First-principles data

intermetallic CaLa2Au2 (P4/mbm, tetragonal) was studied in DFT-r2SCAN, where its reflectance (450 nm) equals 49 %, its reflectance (550 nm) equals 62 %, its reflectance (633 nm) equals 61 % and its reflectance (650 nm) equals 62 %.
Within DFT-r2SCAN, Ca3Ag2Ga7 (R-3m) is found to have a reflectance (450 nm) of 60 %, a reflectance (550 nm) of 63 %, a reflectance (633 nm) of 65 % and a reflectance (650 nm) of 66 %.
Within DFT-r2SCAN, intermetallic Sc4Ni2Ga5 (P2/m, monoclinic) is found to have a reflectance (450 nm) of 49 %, a reflectance (550 nm) of 50 %, a reflectance (633 nm) of 57 % and a reflectance (650 nm) of 59 %.
intermetallic Ca4Ag3In (Pmm2, orthorhombic) was studied in DFT-r2SCAN, where its reflectance (450 nm) equals 61 %, its reflectance (550 nm) equals 68 %, its reflectance (633 nm) equals 68 % and its reflectance (650 nm) equals 69 %.